Formula & System & Method & Remark & CBM effective mass [m₀] \\
\hline
scheelite-type barium molybdate(VI) & pressurized to 6 GPa & DFT-PBEsol & doubtful & 1.78 \\